Al(acac)Cl2 adsorbed on Al/Cu-terminated η2-CuAl(001) (axes b < c < a), acac: acetylacetonate; r²SCAN+rVV10//rev-vdW-DF2 (remark: the same calculation in rev-vdW-DF2 missed its lab check on binding energies); harmonic free energy of adsorption at 10 Pa and 200 °C -0.97 eV; harmonic free energy of adsorption at 10 Pa and 300 °C -0.65 eV; harmonic free energy of adsorption at 10 Pa and 400 °C -0.34 eV
decomposition of SiH₃Cl* to SiH₃* + Cl* over silicon-terminated NbSi₂(10-12) with preadsorbed iodine (5.2 atoms/nm²), surface cell area 1.53 nm²; rev-vdW-DF2 (remark: the saddle has no imaginary mode on a rigid slab; the surface itself rearranges; the layer rearranges into a higher form than its reference, and a lower one may exist); breaking Si-Cl bond distance at the TS 2.92 Å; net Bader charge of the adsorbate at the transition state -0.80 e; zero-point vibrational energy correction to the forward reaction barrier -0.06 eV